First-principles data

compound  space group  functional  result
Al3ZnCo2  P4/mmm  r²SCAN  size of the Zn NMR quadrupolar coupling CQ 6.28 MHz; frequency of the uppermost Zn NQR line 1.88 MHz
Ga4Ag4Cu  I4/mmm  r²SCAN  σ_abs/V for a small spherical nanoparticle in water at λ = 400–700 nm 10 μm²/μm³; σ_abs/V for a small spherical nanoparticle in water at λ = 700–1350 nm 2.0 μm²/μm³